Computed values

When Mo in place of one Si atom 0.7 Å below the Si/Ti-terminated TiSi(210) surface (axes b < c < a) is calculated with BEEF-vdW on rescaled rev-vdW-DF2 geometries (remark: the same calculation in rev-vdW-DF2 missed its lab check on pure metals), the Mo_Si defect formation energy with chemical potentials from solid Mo and solid Si is 2.51 eV and the seg. energy (ref. like site at depth 5.0 Å, negative favors this site) is -0.31 eV.
We ran RPBE on r2SCAN geometries on Nb_Ti in a-Ti₃₈B₂₅N₃₇ (site average) (remark: not checked against measurements; a learned potential made the glass) and found that its energy of substitution with Nb and Ti chemical potentials taken from the bulk elements is 1.03 eV.
When Ag in place of one Ni atom 5.0 Å below the Ni/Si-terminated NiSi(010) surface (axes b < a < c) is calculated with r2SCAN+rVV10 on rescaled rev-vdW-DF2 geometries (remark: the same calculation in rev-vdW-DF2 missed its lab check on pure metals), the formation energy of substitutional Ag on the Ni site, referenced to solid Ag and ferromagnetic solid Ni is 2.50 eV.
When a single Cu dopant replacing a host atom 4.4 Å under the Ru(101̄1) surface is calculated with BEEF-vdW on rescaled rev-vdW-DF2 geometries (remark: the same calculation in rev-vdW-DF2 missed its lab check on pure metals), the Cu_Ru defect formation energy with chemical potentials from solid Cu and solid Ru is 0.85 eV.
We ran RPBE on rescaled rev-vdW-DF2 geometries on Cu substituting for one Ni atom at a depth of 1.4 Å in Al-terminated NiAl(100) (remark: the same calculation in rev-vdW-DF2 missed its lab check on pure metals; the clean slab may be magnetic) and found that its formation energy of substitutional Cu on the Ni site, referenced to solid Cu and ferromagnetic solid Ni is 0.86 eV.
We ran RPBE on r2SCAN geometries on Pt on Pd's site in amorphous Pd80Si20 (mean over sites) (remark: not checked against measurements; a learned potential made the glass) and found that its energy of substitution with Pt and Pd chemical potentials taken from the bulk elements is 0.02 eV.
When sulfur replacing one silicon atom 2.8 Å beneath the C54-phase TiSi₂(131) surface terminated by silicon and titanium (axis convention a < b < c) is calculated with rev-vdW-DF2 (remark: this method missed its lab check on pure metals), the formation energy of substitutional S on the Si site relative to H₂S(g) − H₂(g) and Si(s) is -0.40 eV and the seg. energy (ref. like site at depth 4.6 Å, negative favors this site) is 0.01 eV.
We ran BEEF-vdW on rescaled rev-vdW-DF2 geometries on Nb in place of one W atom in the top plane of the W(100) surface (remark: the same calculation in rev-vdW-DF2 missed its lab check on pure metals) and found that its Nb_W defect formation energy with chemical potentials from solid Nb and solid W is -0.88 eV and its seg. energy (ref. like site at depth 4.6 Å, negative favors this site) is -0.71 eV.
We ran RPBE on rescaled rev-vdW-DF2 geometries on Ti substituting for one N atom in the outermost layer of the TiN(100) surface (titanium relaxes away from the ideal site) (remark: the same calculation in rev-vdW-DF2 missed its lab check on pure metals; magnetic, but relaxed without spin; metastable, as the impurity lies lower away from the site) and found that its energy to substitute Ti for N, with Ti from Ti(s) and N released as gaseous NH₃ minus 3/2 H₂ is 4.16 eV.
When Mo_Al in RuAl(110) (Al/Ru-terminated, site depth 4.2 Å) is calculated with rev-vdW-DF2 (remark: this method missed its lab check on pure metals), the Mo_Al defect formation energy with chemical potentials from solid Mo and solid Al is 0.58 eV.
We ran RPBE on rescaled rev-vdW-DF2 geometries on Pd_Co in CoSi(100) (Co/Si-terminated, site depth 3.0 Å) (remark: the same calculation in rev-vdW-DF2 missed its lab check on pure metals; the clean slab may be magnetic) and found that its formation energy of substitutional Pd on the Co site, referenced to solid Pd and ferromagnetic solid Co is 0.59 eV.
When substitutional S at the Mo site 2.3 Å below the Mo/Si-terminated (110) surface of tetragonal MoSi₂ (sulfur relaxes away from the ideal site) is calculated with RPBE on rescaled rev-vdW-DF2 geometries (remark: the same calculation in rev-vdW-DF2 missed its lab check on pure metals), the formation energy of substitutional S on the Mo site relative to H₂S(g) − H₂(g) and Mo(s) is 4.17 eV and the seg. energy (ref. like site at depth 4.6 Å, negative favors this site) is -1.12 eV.
We ran r2SCAN meta-GGA on P_Ti in a-Ti₃₅Al₁₅N₅₀ (site average) (remark: not checked against measurements; a learned potential made the glass) and found that its energy of substitution with P and Ti chemical potentials taken from the bulk elements is 3.81 eV.
When Ga_Ti in a-Ti₃₈B₂₅N₃₇ (site average) is calculated with PBEsol on r2SCAN geometries (remark: not checked against measurements; a learned potential made the glass), the energy of substitution with Ga and Ti chemical potentials taken from the bulk elements is 3.35 eV.
We ran RPBE on r2SCAN geometries on Be_Ta in a-Ta₇₅Si₂₅ (site average) (remark: not checked against measurements; a learned potential made the glass) and found that its energy of substitution with Be and Ta chemical potentials taken from the bulk elements is 0.43 eV.
When Zn_Ti in a-Ti₄₂Si₈N₅₀ (site average) is calculated with RPBE on r2SCAN geometries (remark: not checked against measurements; a learned potential made the glass), the energy of substitution with Zn and Ti chemical potentials taken from the bulk elements is 2.56 eV.
When Zr in place of one Ti atom 0.2 Å below the Si/Ti-terminated Ti5Si3(0001) surface is calculated with rev-vdW-DF2 (remark: this method missed its lab check on pure metals), the Zr_Ti defect formation energy with chemical potentials from solid Zr and solid Ti is -0.10 eV and the seg. energy (ref. like site at depth 5.1 Å, negative favors this site) is 0.01 eV.
When Rh-substituted ZrSi₂(021) (Si-terminated, one Si → Rh, site depth 0.4 Å) (axes c < a < b, Rh relaxes off the site) is calculated with rev-vdW-DF2 (remark: this method missed its lab check on pure metals), the Rh_Si defect formation energy with chemical potentials from solid Rh and solid Si is -0.99 eV and the seg. energy (ref. like site at depth 5.3 Å, negative favors this site) is -1.53 eV.
When substitutional Ti on the Ta site 3.3 Å below the N-terminated ε-TaN(101̄1) surface is calculated with rev-vdW-DF2 (remark: this method missed its lab check on pure metals), the Ti_Ta defect formation energy with chemical potentials from solid Ti and solid Ta is -0.72 eV.
When a substitutional palladium impurity on a host site 2.2 Å below the stepped (211) face of iridium is calculated with BEEF-vdW on rescaled rev-vdW-DF2 geometries (remark: the same calculation in rev-vdW-DF2 missed its lab check on pure metals), the Pd_Ir defect formation energy with chemical potentials from solid Pd and solid Ir is 0.34 eV and the seg. energy (ref. like site at depth 4.6 Å, negative favors this site) is -0.17 eV.
When the (100) face of molybdenum with one hafnium atom incorporated substitutionally in its first atomic layer is calculated with rev-vdW-DF2 (remark: this method missed its lab check on pure metals), the Hf_Mo defect formation energy with chemical potentials from solid Hf and solid Mo is -1.18 eV and the seg. energy (ref. like site at depth 4.6 Å, negative favors this site) is -1.10 eV.
When Hf_Pd in a-Pd₈₀Si₂₀ (site average) is calculated with RPBE on r2SCAN geometries (remark: not checked against measurements; a learned potential made the glass), the energy of substitution with Hf and Pd chemical potentials taken from the bulk elements is -1.41 eV.